Simulation summary

crystal & symmetry & system & theory & remark & result \\
\hline
HfSiO4 & I41/amd & N on O's site next to P on Si's site, charge -1, spin 1/2, about C1 symmetry, nucleus: O with 1 Si at 1.61 Å and 2 Hf at 2.17 to 2.18 Å, 2.17 Å from the atom with the most spin & DD-PBE0 on HSE06 geometries & this charge is never the stable one; the sign means little, as η is near 1 & ¹⁷O C_Q 2.78 MHz \\
an O vacancy near the interface of Al2O3 on As-terminated GaAs(001) & - & 4.0 Å into the amorphous Al2O3 from interface 1, the upper As-terminated (001) face of GaAs against Al2O3, at a site bonded to 3 Al, Fermi level at the VBM of GaAs, against O2 molecules & r²SCAN & one site in one model; not converged with the cell's size; not checked against measurements & defect formation energy in charge state +1 5.79 eV; defect formation energy in charge state 0 5.34 eV \\
single In adatom at a type-A step edge (square microfacet) of Co(0001) & - & - & transition-state theory on r²SCAN+rVV10 with RPBE's prefactor & this method missed its lab check on barriers; only a scale, as the barrier is under 3 kT & jump rate per path parallel to the step at its foot, 100 °C 1.2e+11 s⁻¹; jump rate per path parallel to the step at its foot, 250 °C 2.4e+11 s⁻¹; jump rate per path parallel to the step at its foot, 400 °C 3.5e+11 s⁻¹ \\
gas-phase reaction Nb(OH)₂F₃ + H₂O → Nb(OH)₃F₂ + HF & - & - & ωB97X-D3(BJ) & - & 298 K reaction entropy at 1 bar -8.2 J/(mol K); zero-point energy difference (products minus reactants) -1.4 kJ mol⁻¹ \\